First-principles data

Task: estimate the r2SCAN on r2SCAN+rVV10 geometries result for an O atom (in C3H7O; bonded to C, and to Si of the surface) of reacted acetone (turned into C3H7O (with H from the slab, on Si)) on Si0.5Ge0.5(100)(2×1) surface with one hydrogen atom bonded to each end of every dimer (coverage 0.82 per nm²) (remark: one random arrangement of the alloy; other products may be lower).
Answer: Q_Bader of O (ground state) -1.39 e, O Bader charge (core-hole state, incl. hole charge) -0.81 e and adsorbate Bader electron gain in the core-hole state (overstates charge transfer) 0.22

Task: estimate the r2SCAN ΔSCF result for an In atom (with a share of the trapped electrons; neighbours O at 2.13, 2.21, 2.25, 2.37 and 2.45 Å; nearest metal Ga at 2.59 Å; 3.74 Å from the defect) at interstitial H (charge -1; as a hydroxyl; nearest metals Zn at 2.3 Å, Zn at 2.4 Å, Ga at 2.7 Å, Zn at 2.7 Å and Ga at 2.7 Å) in amorphous InGaZnO_x (In/Ga/Zn molar ratio 2/2/1) (remark: not checked against measurements; a learned potential made the glass; the structure isn't a minimum in HSE06; metals trap two of the electrons, and in HSE06 such forms are almost never as stable as charge +1; without the cell's charged background, about 0.2 eV higher per unit of positive charge).
Answer: In 3d chemical shift in binding energy, referenced to the average of all In sites in the defect-free film -0.42 eV

Task: estimate the scalar-relativistic r2SCAN result for the isolated neutral Li–Mo diatomic system (lowest electronic state found).
Answer: energy of the next electron configuration found above the lowest at 1.1 Å separation 0.02 eV, energy of the next electron configuration found above the lowest at 1.2 Å separation 0.20 eV, energy of the next electron configuration found above the lowest at 1.3 Å separation 0.33 eV, energy of the next electron configuration found above the lowest at 1.4 Å separation 0.24 eV, energy of the next electron configuration found above the lowest at 1.5 Å separation 0.21 eV and energy of the next electron configuration found above the lowest at 1.6 Å separation 0.03 eV

Task: estimate the DFT-PBEsol result for randomly placed interstitial C atoms in NiSi (Pnma, No. 62) (12.0 per 100 lattice sites, begun on the site that a learned potential chose) (remark: the interstitials may not be on their most stable site; the lattice partly rebuilt itself on relaxing; a cell changed shape, which a film might not allow).
Answer: closest C···C contact 2.70 Å, shortest C–Ni distance 1.86 Å, shortest C–Si distance 1.80 Å, closest Ni···Ni contact 2.32 Å, shortest Ni–Si distance 2.14 Å and closest Si···Si contact 2.40 Å

Q: What does r2SCAN+rVV10 give for an isolated slab with 2 metal-atom layers built from bulk P21/c Hf0.5Zr0.5O2 in the (001) orientation (Hf and Zr in alternate planes, with 2 H2O taken up on each face per 27 Å² cell) (remark: not checked against measurements; sensitive to the arrangement of H; the k-mesh can miss a band edge)?
A: The ionization energy of the surface with the higher vacuum level is 6.57 eV, the IP (surface with the lower vacuum level) is 6.32 eV, the electron affinity Eea of the termination with the higher vacuum energy is 2.02 eV, the electron affinity (EA) on the lower-vacuum-level side is 1.78 eV and the computed energy gap (counting any surface states) is 4.55 eV.

Task: estimate the DFT (r2SCAN) result for an In atom (bonded to 6 O; 2.52 Å from the defect) at interstitial H (charge +1; as a hydroxyl; nearest metals Ga at 2.4 Å, In at 2.5 Å, Ga at 2.5 Å, In at 2.5 Å and In at 2.6 Å) in amorphous In-Ga oxide (In:Ga = 3:1) (remark: such values missed their lab check, which had only other elements; a learned potential made the glass; the structure isn't a minimum in HSE06).
Answer: indium-115 quadrupolar coupling C_Q -197 MHz and asymmetry ηQ of the quadrupole coupling tensor 0.88

Task: estimate the r2SCAN+rVV10 result for one H2 molecule in vitreous Al2SiO5 (at one cell's bottleneck, in a ring of 4 Al, 4 Si and 8 O atoms, centred 1.62 Å from the nearest atom of the undisturbed glass, closest contact H to O 1.94 Å, at the transition state) (remark: a learned potential made the glass).
Answer: net charge of the molecule from Bader analysis -0.02 e, intramolecular bond length 0.734 Å, max. glass-atom displacement 0.64 Å and deformation energy of the glass 0.53 eV

Task: estimate the DFT-PBEsol result for the Σ7 (321)[-111] symmetric tilt grain boundary in bcc W (remark: not checked against measurements).
Answer: work of separation into two free surfaces 5.28 J/m²

Task: estimate the r2SCAN+rVV10 result for Hf0.5Zr0.5O2 with the monoclinic P21/c structure, La acceptors on 6.25% of the cation sublattice, O-site vacancies (1.56%) providing charge compensation (clamped to the polar phase's (111) plane at +2% biaxial strain, in its own lowest orientation, one quasi-random Hf15Zr15La2O63 cell) (remark: not checked against measurements).
Answer: tr(ε^S)/3 (static, relative) 20.5, zero-frequency out-of-plane permittivity, strain-clamped, with long axis roughly 55° and twofold axis roughly 55° from the film normal and the normal in the obtuse monoclinic angle 21.0, tr(ε∞)/3 4.85, smallest principal value of εr^S (static) 17.7, intermediate principal clamped static permittivity ε^S 21.2 and highest principal component of the static clamped-strain permittivity 22.6

Task: estimate the r2SCAN+rVV10 result for the reaction O-H* + RuCp2 → O-Ru(C5H5)* + CpH (first ligand exchange) on hydroxylated monoclinic HfO2(-111) surface with terminal and bridging OH densities of 2.3 and 2.3 nm⁻², respectively (1.31 nm² cell) (remark: the reference surface relaxed to a lower form).
Answer: zero-point correction to Ea from the adsorbed state -0.06 eV, zero-point energy correction to the transition-state energy relative to the separated reactants -0.05 eV, ΔE_ZPE of adsorption, prior to reaction 0.01 eV and zero-point vibrational energy (ZPVE) correction to the reaction energy between separated reactants and separated products -0.07 eV

Q: What does HSE06 ΔSCF on r2SCAN+rVV10 geometries give for a surface O atom (bonded to 2 Al, and to Mo of the adsorbate; accepting an H bond from O; 0.1 Å above the adsorbate-free surface's top heavy atom) beside the adsorbed product of the step O-H* + Mo(NtBu)2(NMe2)2 → O-Mo(NtBu)2(NMe2)* + HNMe2 on hydroxylated α-Al2O3(0001), with 15.3 bridging OH per nm² (coverage 0.73 per nm²) (remark: its lab check passed, but had no case like this; the product may have lower forms)?
A: The O 1s BE (vs. E_vac of the adsorbate-free surface, one-point calibration to experiment) is 534.25 eV and the O 1s chemical shift referenced to the substrate's own O 1s line is 0.09 eV.

Q: What does PBEsol (partly with r2SCAN force constants) + T-matrix and Boltzmann transport give for a Sn_{Si} center in beta-Si3N4 (neutral, averaged over directions) (remark: the same calculation in r2SCAN missed its lab check; may not be converged in the phonon mesh; this method makes the pure crystal's conductivity far too high; a defect's relative effect may be much too large)?
A: The defect concentration at which κ_latt(300 K) is 10% below its defect-free value is 2.6e+18 per cm³ and the defect concentration at which κ_latt(300 K) is 50% below its defect-free value is 4.3e+19 per cm³.

Q: What does harmonic transition-state theory on RPBE//rev-vdW-DF2 give for the reaction Rh(acac)(CO)2* → Rh(acac)(CO)* + CO* on Rh(111) precovered with 10.2 O per nm² (1.57 nm² cell, acac: acetylacetonate) (remark: DFT didn't follow the whole path; may be too fast, as any rise to the separated fragments isn't counted; the reactant is unbound in this method, so this means little)?
A: The log10(k1/s⁻¹), forward step, T = 200 °C is 5.0, the log10(k1/s⁻¹), forward step, T = 300 °C is 6.3 and the log10(k1/s⁻¹), forward step, T = 400 °C is 7.3.

Q: What does TASK give for an O vacancy with added F near the interface of orthorhombic Hf0.5Zr0.5O2(100) on amorphous SiO2 (0.3 Å into the orthorhombic Hf0.5Zr0.5O2 from interface 1) (remark: one site in one model; one charge is only metastable; the same calculation in HSE06 missed its lab check)?
A: The CTL (+1/0) relative to the o-Hf0.5Zr0.5O2 VBM is 5.82 eV and the CTL (+1/-1) relative to the o-Hf0.5Zr0.5O2 VBM is 5.48 eV.

Q: What does ωB97M-V/SMD//B3LYP-D4 with no outer waters give for [SbCl(OH)3]- (solvent: water) (seesaw, singlet)?
A: The highest occupied orbital eigenvalue εH is -9.028 eV, the E_LUMO (possibly a diffuse state) is 0.942 eV, the ΔE_solv (continuum model) is -248.0 kJ mol⁻¹ and the dipole moment about the center of mass is 3.79 D.

Task: estimate the ωB97M-V//ωB97X-D3(BJ) result for the gas-phase dissociation Si2H5(NiPr2)⁻ → NiPr2 + Si2H5⁻ (parent molecule: (diisopropylamino)disilane) (remark: not checked against measurements; the ion is at best metastable).
Answer: dissociation energy at 0 K 1.14 eV

Task: estimate the r2SCAN + Boltzmann transport with a constant relaxation time result for Ni2ScAl (Fm-3m) (r2SCAN structure) (remark: this method missed its lab check on Hall coefficients for a constant mean free path).
Answer: initial slope dρ_H/dB of the ordinary Hall resistivity at 295 K (negative if electron-like) 0.954 ×10⁻¹⁰ m³/C

Q: What does DFT (r2SCAN) give for GaN (P63mc) (wurtzite structure, in shear on (11-22) along [-1-123], other stresses relaxed)?
A: The E_strain at shear strain γ = 21% is 176.8 meV per atom, the E_strain at shear strain γ = 24.5% is 230.4 meV per atom, the E_strain at shear strain γ = 28% is 285.9 meV per atom, the E_strain at shear strain γ = 29.8% is 313.6 meV per atom and the E_strain at shear strain γ = 31.5% is 340.8 meV per atom.

Task: estimate the rev-vdW-DF2 result for the elementary step HCOO* + * → CO2* + H* on Ru(10-11) (remark: this method missed its lab check).
Answer: transition-state energy relative to the adsorbed reactant 0.58 eV

Q: What does r2SCAN-D4/SMD//B3LYP-D4 with no outer waters give for the aqueous conversion of [RuF4(OH)(H2O)]⁻ (octahedral, triplet) to [RuF4(OH)(H2O)]⁻ (octahedral, singlet) (remark: not checked against measurements)?
A: The ΔG° at 25 °C is 87.3 kJ mol⁻¹.

Task: estimate the ωB97M-V//PBE0-D3(BJ) result for the gas-phase reaction PH2(CF3) → PH + CHF3 (remark: not checked against measurements).
Answer: heat of reaction at 298 K (ΔH, negative if exothermic) 191.9 kJ mol⁻¹, reaction free energy at 298 K and 1 bar 149 kJ mol⁻¹, reaction free energy at 500 K and 1 bar 120 kJ mol⁻¹ and reaction free energy at 700 K and 1 bar 93 kJ mol⁻¹

Q: What does CCSD(T)//ωB97X-D3(BJ) give for the reaction YOCl(g) + e⁻ → YO(g) + Cl⁻(g) (remark: not checked against measurements)?
A: The thermodynamic energy threshold E_thr at 0 K is 1.10 eV.

Task: estimate the r2SCAN+rVV10 result for CaTiO3 perovskite ((111) film at +2% biaxial strain, space group Pc) (remark: not checked against measurements).
Answer: mean distance between calcium and its coordinating neighbours 2.481 Å, d_min of Ca bonds 2.322 Å, ECoN(Ca) 7.7, greatest distance of any Ca atom from its ideal site 0.27 Å, mean distance between titanium and its coordinating neighbours 1.959 Å and d_min of Ti bonds 1.888 Å

Task: estimate the DFT (r2SCAN) result for polar orthorhombic (Pca21) Hf0.5Zr0.5O2 with Ge on 9.38% of the cation sites (stress-free, one quasi-random Zr15Hf14Ge3O64 cell) (remark: not checked against measurements).
Answer: tr(ε∞)/3 4.79

Task: estimate the r2SCAN+rVV10 result for one HF molecule on freestanding O-doped porous monolayer h-BN (one N and the three adjacent atoms removed, O substituting for the 6 rim atoms) (at the transition state for passing through).
Answer: computed band gap at Γ for a periodic sheet of 68 atoms 5.38 eV

Task: estimate the r2SCAN+rVV10 result for atomic H adsorbed on AlN(0001), with three F for every four top Al atoms (coverage 1.00 per nm²) (remark: the slab has an unscreened polarization field; a bond of the surface opens).
Answer: net Bader charge of the adsorbate 0.38 e, vacuum level shift upon adsorption -0.09 eV and absolute Hirshfeld spin moment of the adsorbate 0.02 μB

Task: estimate the HSE06 (partly with r2SCAN force constants) + T-matrix result for a Ta_{Ga} center in α-Ga2O3 (R-3c, No. 167) (charge +2) (remark: not checked against measurements; the defect's scattering is probably a little low; a weak resonance can come from the cell's size).
Answer: phonon-scattering resonance frequency f_res 2.7 THz

Q: What does r2SCAN+rVV10 give for the band of the bend of OH bonded to Si (the 3rd highest in wavenumber of 3 such; 3 modes per cell) at the reacting site after the step O-H* + Si(nPr)(OMe)3 → O-Si(nPr)(OMe)2* + MeOH on α-cristobalite SiO2(101) surface with 4.9 single silanol groups per nm² (1.6 nm² cell) (remark: not checked against measurements; the product may have lower forms)?
A: The IR intensity per cell with the field normal to the surface is 110 km/mol.

Q: What does HSE06 on r2SCAN geometries give for an O atom (bonded to 2 Ga and 1 Zn; 2.69 Å from the defect) at an O vacancy holding one H (charge -1; as H on metal; the missing O was bonded to 1 In, 2 Ga and 1 Zn; nearest metals Zn at 1.6 Å, In at 2.0 Å, Ga at 2.3 Å, In at 3.2 Å and Ga at 3.4 Å) in low-density amorphous structure of InGaZnO4 at 5.24 grams per cubic centimetre (remark: such values missed their lab check; a learned potential made the glass; it may ionize in a larger cell; metals trap two of the electrons, and in HSE06 such forms are almost never as stable as charge +1)?
A: The ¹⁷O C_Q is 4.85 MHz.

Q: What does DFT (r2SCAN) give for O-vacancy defect near the interface of an amorphous ZrO2 film on amorphous Al2O3 (5.7 Å into the amorphous ZrO2 from interface 1, at a site bonded to 3 Zr) (remark: one site in one model; the glass itself may hold the carrier; the same calculation in HSE06 missed its lab check)?
A: The +1/0 trap level above the valence band edge of amorphous ZrO2 is 3.64 eV.

Q: What does r2SCAN with HSE06 band edges give for interstitial Ru in Si2ON2 (Cmc21) (remark: a lower state may be missing; less sure for a partly filled d or f shell; the host's gap may be too narrow)?
A: The (1+/0) CTL above the VBM is 3.44 eV, the (1+/0) CTL below the CBM is 3.18 eV, the (0/1-) CTL above the VBM is 4.02 eV, the (0/1-) CTL below the CBM is 2.60 eV, the (1-/2-) CTL above the VBM is 4.28 eV and the (1-/2-) CTL below the CBM is 2.34 eV.

Task: estimate the scalar-relativistic Hartree-Fock result for an isolated pair of neutral Sr and Ba atoms (lowest electronic state found, relative to the separate atoms) (remark: not checked against measurements).
Answer: interaction energy at a separation of 1.4 Å 74.40 eV, interaction energy at a separation of 1.5 Å 54.50 eV, interaction energy at a separation of 1.6 Å 40.43 eV, interaction energy at a separation of 1.8 Å 22.74 eV, interaction energy at a separation of 2 Å 13.05 eV and interaction energy at a separation of 2.2 Å 7.698 eV